Computed values

According to HSE06, cubic Ra₂PuSnO₆ [Fm3̄m] has a calculated smallest valence-to-conduction band separation at the same k-point of 3.36 eV.
According to HSE06, trigonal LiTlOsCl₆ [P3̄1c] has a calculated smallest valence-to-conduction band separation at the same k-point of 1.61 eV.
According to HSE06, orthorhombic Tl₂MgTe₂ [Ibam] has a calculated smallest valence-to-conduction band separation at the same k-point of 1.81 eV, a calculated E_gap with SO coupling of 1.46 eV and a calculated spin-orbit-corrected direct band-gap energy of 1.50 eV.
At the HSE06 level, BiNiO4 [I41md] shows a calculated smallest valence-to-conduction band separation at the same k-point of 1.00 eV and a calculated E_gap with SO coupling of 1.03 eV.
At the r²SCAN+U+rVV10 level, cubic Cs₂SrTiCl₆ [Fm3̄m] shows a calculated smallest valence-to-conduction band separation at the same k-point of 2.17 eV.
At the r²SCAN+rVV10 level, K2Na2ThSe4 [C2/m] shows a calculated smallest valence-to-conduction band separation at the same k-point of 2.66 eV and a calculated E_gap with SO coupling of 2.57 eV.
At the r²SCAN level, CuPSe3 [P42/mnm] shows a calculated smallest valence-to-conduction band separation at the same k-point of 0.91 eV.
According to r²SCAN+rVV10, C11H8Cl2N2O2 [P-1] has a calculated smallest valence-to-conduction band separation at the same k-point of 2.73 eV.